Computed values

Crystal	Space group	System	Method	Remark	²⁹Si isotropic hf coupling (Axx + Ayy + Azz)/3 [MHz]	Axial component b of the ²⁹Si hyperfine tensor (A∥ = a + 2b) [MHz]
diamond cubic Si	-	C–Bi complex (C_Si–Bi_Si), charge 0, spin 1/2, about C3v symmetry, nucleus: Si with 3 Si at 2.33 to 2.34 Å and 1 Bi at 2.65 Å, 4.42 Å from the atom with the most spin, mean of 3 alike	PBEsol on HSE06 geometries	the isotropic part lacks core polarization	-13.5	-7.29
4H-SiC	P63mc, #186	O–C complex (O_C–C_Si), 4H polytype, charge +1, spin 1/2, on the hexagonal site of C and the quasi-cubic site of Si, about Cs symmetry, nucleus: Si with 4 C at 1.87 to 1.93 Å, 3.04 Å from the atom with the most spin, mean of 2 alike	PBEsol on HSE06 geometries	the isotropic part lacks core polarization	-13.5	-2.22
β-Si3N4	-	Ir-on-Si substitution, charge -1, spin 1, about Cs symmetry, nucleus: Si with 4 N at 1.66 to 1.73 Å, 3.17 Å from the atom with the most spin	HSE06 hybrid DFT	the ground state is unsure; the isotropic part lacks core polarization	-1.90	0.61
sinoite (Si2N2O)	-	O–Al complex (O_N–Al_Si), charge -1, spin 1/2, about C1 symmetry, nucleus: Si with 1 O at 1.62 Å and 2 N at 1.74 to 1.75 Å, with the most spin	DD-PBE0 on HSE06 geometries	this charge is never the stable one; the isotropic part lacks core polarization	-923	-60.3
ZrSiO4	I41/amd, #141	vacancy–F complex (V_O–F_O), charge -2, spin 1/2, about Cs symmetry, nucleus: Si with 2 O at 1.73 Å and 1 Zr at 2.52 Å, 2.52 Å from the atom with the most spin	DD-PBE0 on HSE06 geometries	the isotropic part lacks core polarization	82.3	-13.6
zinc blende SiGe	-	vacancy–Sn complex (V_Si–Sn_Ge), an ordered alloy, charge +1, spin 1/2, about Cs symmetry, nucleus: Si with 3 Ge at 2.39 to 2.44 Å and 1 Sn at 2.71 Å, 4.37 Å from the atom with the most spin, mean of 2 alike	r²SCAN on HSE06 geometries	sensitive to the k-mesh; rough, as it's sensitive to the k-mesh; the isotropic part lacks core polarization	-9.11	-1.93
alpha-quartz SiO2	-	Na–C complex (Na_i–C_O), charge 0, spin 1/2, about C1 symmetry, nucleus: Si with 3 O at 1.61 to 1.64 Å and 1 C at 1.82 Å, 1.82 Å from the atom with the most spin	PBEsol on HSE06 geometries	the isotropic part lacks core polarization	38.2	-1.43